r2SCAN+rVV10 run on zinc blende Zn₀.₆₇Mg₀.₃₃O with S on 4.17% of the anion sites, stress-free, one quasi-random Zn32Mg16O46S2 cell finished: effective coordination number of Zn = 3.9, mean bond length of Zn = 1.980 Å, effective coordination number of Mg = 4.0, mean bond length of Mg = 1.966 Å, effective coordination number of O = 4.0, mean bond length of O = 1.971 Å
r2SCAN+rVV10 run on Li/B co-doped zinc-blende ZnO (25% Li and 25% B, as fractions of cation sites), stress-free, one quasi-random Zn24Li12B12O48 cell finished: effective coordination number of Zn = 3.8, mean bond length of Zn = 1.955 Å, effective coordination number of B = 3.3, mean bond length of B = 1.422 Å, effective coordination number of Li = 3.5, mean bond length of Li = 1.912 Å
r2SCAN+rVV10 run on Ca-substituted ZnS in the zinc blende structure, with a Ca cation site fraction of 8.33%, stress-free, one quasi-random Zn44Ca4S48 cell finished: effective coordination number of Zn = 4.0, mean bond length of Zn = 2.333 Å, effective coordination number of Ca = 4.0, mean bond length of Ca = 2.642 Å, effective coordination number of S = 3.9, mean bond length of S = 2.344 Å
r2SCAN+rVV10 run on layered hexagonal (held flat) ZnO with Li on 25% of the cation sites and Al on 25% of the cation sites, stress-free, one quasi-random Zn24Li12Al12O48 cell finished: effective coordination number of Zn = 4.4, mean bond length of Zn = 2.011 Å, effective coordination number of Li = 4.2, mean bond length of Li = 2.007 Å, effective coordination number of Al = 4.3, mean bond length of Al = 1.832 Å